Calculated properties

compound	system	theory	remark	binding energy (positive if bound) relative to 3 free H atoms (charge -1 before and after) [eV]
Si vacancy with added 3 H near the interface of SiO2 on the polar faces of 4H-SiC	0.7 Å into the 4H-SiC from interface 1, the Si face, (0001), of 4H-SiC against SiO2	HSE	one site in one model; includes a wider rearrangement of the stack; its rebonding leaves an atom further out short of a bond; a broken-symmetry spin state; not checked against measurements	12.31